Computed values

Within r2SCAN, the (20-21) surface of La2Pd6P3 (P-62m) is found to have a γ_surf of 1.25 J m⁻².
Within r2SCAN+rVV10, the (105) surface of SrNi2As2 (I4/mmm) (no spin) is found to have a γ_surf of 0.90 J m⁻².
the AgZnGaS3(105) surface (I-42d) was studied in r2SCAN+rVV10, where its γ_surf equals 0.63 J m⁻².
The (102) surface of CsPbBr3 (Pnma) was studied in r2SCAN+rVV10, where its γ_surf equals 0.23 J m⁻².
Within r2SCAN, the Li2SrSnO4(100) surface (I-42m) is found to have a γ_surf of 1.01 J m⁻².
Within r2SCAN+rVV10, the (021) surface of FeCd11As24 (C222) (remark: may be polar) is found to have a γ_surf of 0.82 J m⁻².
Within r2SCAN, the VMo4Si3(321) surface (I4/mcm) is found to have a γ_surf of 2.59 J m⁻².
The (310) surface of Sc2MgGa2 (P4/mbm) was studied in r2SCAN, where its γ_surf equals 1.38 J m⁻².
the Hf4N3(0001) surface (R-3m) was studied in r2SCAN, where its γ_surf equals 2.09 J m⁻².
Within r2SCAN+rVV10, the (10-10) surface of Sc2BiSe (P63/mmc) is found to have a γ_surf of 0.91 J m⁻².
the Ag2HgSnTe2S2(100) surface (P1) was studied in r2SCAN+rVV10 (remark: may be polar), where its γ_surf equals 0.42 J m⁻².
the Ti2Mn3Si(20-23) surface (P6_3/mmc) was studied in r2SCAN, where its γ_surf equals 2.32 J m⁻².
Within r2SCAN+rVV10, the (201) surface plane of antimonselite (antimony selenide) is found to have a γ_surf of 0.27 J m⁻².
Within r2SCAN, the Ca7GeTa12O38(10-11) surface (R3) is found to have a γ_surf of 0.83 J m⁻².
The (10-12) surface of C14 FeBe2 (P63/mmc) was studied in r2SCAN, where its γ_surf equals 3.04 J m⁻².
the chalcopyrite zinc tin arsenide(116) surface was studied in r2SCAN+rVV10, where its γ_surf equals 0.87 J m⁻².
Within r2SCAN, the (010) surface of NaSrFe4As4 (Cmmm) is found to have a γ_surf of 0.59 J m⁻².
the RbCu4Se3(103) surface (P4/mmm) was studied in r2SCAN, where its γ_surf equals 0.28 J m⁻².
Within r2SCAN, the BaCd11(301) surface (I4_1/amd) is found to have a γ_surf of 0.75 J m⁻².
the YSn2(150) surface (Cmcm) was studied in r2SCAN, where its γ_surf equals 0.88 J m⁻².
The (113) surface of Ta2ZnGa2Al3 (P-4m2) was studied in r2SCAN, where its γ_surf equals 1.90 J m⁻².
the W7Mo24Ge(110) surface (Fm-3m) was studied in r2SCAN, where its γ_surf equals 3.04 J m⁻².
Within r2SCAN+D4, the AgBi2F12(10-2) surface (P-1) is found to have a γ_surf of 0.23 J m⁻².
Within r2SCAN, the Hf2NiP(012) surface (P2_1/m) (ISPIN = 1) is found to have a γ_surf of 1.81 J m⁻².
Within r2SCAN+rVV10, the Al3O3N(01-12) surface (R-3m) (remark: may be polar) is found to have a γ_surf of 2.20 J m⁻².
the Si2BAs(01-12) surface (R3m) was studied in r2SCAN+rVV10 (remark: may be polar), where its γ_surf equals 1.34 J m⁻².
the thallium indium disulfide-III(0001) surface (P6_3/mmc) was studied in r2SCAN (remark: may be polar), where its γ_surf equals 0.64 J m⁻².
the Fe13Ir3(102) surface (P4/mmm) was studied in r2SCAN, where its γ_surf equals 2.66 J m⁻².
Within r2SCAN, the Ga2AsS(103) surface (P4/mmm) is found to have a γ_surf of 0.33 J m⁻².
Within r2SCAN+rVV10, the (102) surface plane of selenium tetrafluoride (SeF4) (P2_12_12_1) is found to have a γ_surf of 0.19 J m⁻².
Within r2SCAN, the Sc3HfSi8(013) surface (Pmm2) is found to have a γ_surf of 1.39 J m⁻².
Within r2SCAN, the (11-20) surface of YbMo6S8 (R-3) is found to have a γ_surf of 0.54 J m⁻².